Calculated properties

When SmIr3B (samarium iridium boride) (Pm-3m, no. 221) ((001) biaxial strain, ε = +1.5%) is calculated with TM, the magnetization M is 1.0 μ_B/atom. When Cs2NaVI6 (cesium sodium vanadium iodide) (P-3m1, no. 164) (+1.5% shear, axes [1-100] and [0001]) is calculated with DFT (PBEsol), the magnetization M is 0.2 μ_B/atom. When rubidium hexafluoroiridate(V) (R-3m, no. 166) is calculated with hybrid DFT (HSE06), the magnetization M is 0.2 μ_B/atom. We ran DFT (r2SCAN) on the Co-Au-In compound CoAu2In2 (P-3m1, no. 164) and found that its magnetization M is 0.4 μ_B/atom. When Fe2CoCuB4 (iron cobalt copper boride) (Imm2, no. 44) is calculated with DFT (PBEsol), the magnetization M is 0.2 μ_B/atom. We ran SCAN on the Co-Ir compound Co5Ir (P4/mmm, no. 123) and found that its magnetization M is 1.5 μ_B/atom. We ran DFT (PBEsol) on the Co-Pd compound CoPd3 (Cmmm, no. 65) and found that its magnetization M is 0.8 μ_B/atom. In the lab, CoPd3 (phase not stated) shows a saturation moment per atom of 0.84 μB. When the W-Ru-Co-Al compound WRuCoAl9 (R3, no. 146) is calculated with SOGGA, the magnetization M is 0.1 μ_B/atom. When MnPd4 (P-1) (+1% uniaxial strain along [010]) is calculated with DFT (LDA), the magnetization M is 0.0 μ_B/atom. We ran DFT (PBEsol) on VCaRbI2Cl4 (C2, no. 5) (ferromagnetic (110) planes stacked antiferromagnetically) and found that its magnetization M is 0.0 μ_B/atom. We ran DFT (PBEsol) on the Co-Ni-Ag compound Co2NiAg3 (P3m1, no. 156) (+2% biaxial strain in (0001), no Poisson relaxation) and found that its magnetization M is 0.7 μ_B/atom. When the Pt-Ni-Hg compound Pt4NiHg (P4/mmm, no. 123) is calculated with DFT (PBEsol), the magnetization M is 0.2 μ_B/atom. We ran DFT (r2SCAN) on Ba2InMnO5 (barium indium manganese oxide) (Ima2, no. 46) and found that its magnetization M is 0.4 μ_B/atom. When MnPd5Si (manganese palladium silicide) (P4/mmm, no. 123) ((001) biaxial strain, ε = +3.6%) is calculated with DFT (LDA), the magnetization M is 0.6 μ_B/atom. When Nb2MoIrO8 (niobium molybdenum iridium oxide) (Imm2, no. 44) is calculated with DFT (r2SCAN), the magnetization M is 0.1 μ_B/atom. When Mn3MgSeSTe2 (Cm, no. 8) (fixed MgCd3SeSTe2 cell) is calculated with DFT (PBEsol), the magnetization M is 1.9 μ_B/atom. We ran DFT (r2SCAN) on MoCrIr6 (P4/mmm) (-4.5% uniaxial strain along [100], other dimensions held) and found that its magnetization M is 0.3 μ_B/atom. We ran DFT (PBEsol) on the Sc-Nb-Fe compound ScNb4Fe5 (P4/mmm, no. 123) (-1.2% [100] uniaxial strain) and found that its magnetization M is 0.3 μ_B/atom. We ran ωB97X on CsRb2MnO4 (cesium rubidium manganese oxide) (I-42m, no. 121) (P = 0.5 GPa) and found that its magnetization M is 0.2 μ_B/atom. When Mo2VS4Te2 (P3m1, no. 156) is calculated with HLE17, the magnetization M is 0.1 μ_B/atom. We ran DFT (r2SCAN) on the Gd-Au-Li compound GdAu2Li (Fm-3m, no. 225) and found that its magnetization M is 1.9 μ_B/atom. We ran OFR2 on the Mn-Co-Pt-Al compound MnCoPtAl (F-43m, no. 216) and found that its magnetization M is 1.2 μ_B/atom. When the Fe-Co-Pt compound FeCo4Pt8 (C2/m, no. 12) (P = 8 GPa) is calculated with HISS, the magnetization M is 1.1 μ_B/atom. When Fe12Mn3Ni (Pm-3m) is calculated with AM05, the magnetization M is 2.3 μ_B/atom. We ran r2SCAN0 on rhombohedral BFO (R3c, no. 161) (+5.4% shear, axes [1-100] and [11-20]) and found that its magnetization M is 0.0 μ_B/atom. In the lab, BiFeO3 (perovskite) shows a saturation moment per atom of 0.01 μB (in a saturating field, 5 K, weak ferromagnetism of canted antiferromagnet, epitaxial film, SQUID magnetometry). When Fe7Ni3 (C2/m) is calculated with DFT (r2SCAN), the magnetization M is 2.1 μ_B/atom. In the lab, Fe0.7Ni0.3 (alloy) shows a saturation moment per atom of 2.272 μB (2 K, mean moment, mainly bcc with minor fcc before annealing). We ran r2SCAN+SOC on Fe2CdSi (iron cadmium silicide) (P4/mmm, no. 123) and found that its magnetization M is 0.9 μ_B/atom. We ran DFT (PBEsol) on YUO4 (yttrium uranium oxide) (P4/mmm, no. 123) ((001) biaxial strain, ε = +1.6%) and found that its magnetization M is 0.2 μ_B/atom. When the Ta-Ru-Co-Ga compound TaRuCoGa (F-43m, no. 216) is calculated with PBEsol+SOC, the magnetization M is 0.2 μ_B/atom. We ran DFT (LDA) on Hf2SnV2S10 (hafnium tin vanadium sulfide) (P-3m1, no. 164) and found that its magnetization M is 0.1 μ_B/atom. We ran DFT (PBEsol) on BaYFeNiO5 (P4mm) (remark: doubtful) and found that its magnetization M is 0.3 μ_B/atom. When the Gd-Y-Mn-Sn compound Gd2YMn4Sn4 (Immm, no. 71) is calculated with DFT (PBEsol) (remark: not the ground state), the magnetization M is 2.4 μ_B/atom.